Simulation summary

A (010) film of MgCd4Se5 (about 9 Å thick ({110} on the underlying cubic axes)) was studied in HISS, where its ionization energy equals 6.75 eV.